{"formula": "InGaZnO4 (amorphous, low density, 5.53 g/cm³)", "case": "O atom (neighbours Zn at 1.95 Å (which has 5 O), Zn at 1.99 Å (4 O), Zn at 2.15 Å (4 O), In at 2.15 Å (6 O); 3.72 Å from the defect) at an O vacancy holding one H (charge -1; as H on metal; the missing O was bonded to 1 In, 1 Ga and 2 Zn; nearest metals Ga at 1.9 Å, Zn at 2.0 Å, In at 2.2 Å, Zn at 2.7 Å and Ga at 3.5 Å)", "xc": "HSE06 ΔSCF on r²SCAN geometries", "remark": "not checked against measurements; a learned potential made the glass; it may ionize in a larger cell; metals trap two of the electrons, and in HSE06 such forms are almost never as stable as charge +1; without the cell's charged background, about 0.2 eV higher per unit of positive charge", "core-level O 1s binding-energy shift (relative to its element's mean in the defect-free film) [eV]": -0.69}